Simulation summary

Q: What does PET-OMat-S (machine-learned potential) give for ordered Hf0.5Ti2.5Ge2 (#83)?
A: The shear modulus (Hill average) is 85.25 GPa, the Young's modulus (Hill average) is 208.7 GPa, the elastic constant C11 is 260.9 GPa, the elastic constant C12 is 60.03 GPa, the elastic constant C13 is 79.49 GPa and the elastic constant C33 is 183.0 GPa.

Q: What does PBEsol give for V3MnGa2C2 (P-6m2)?
A: The formation energy is -0.5 eV/atom.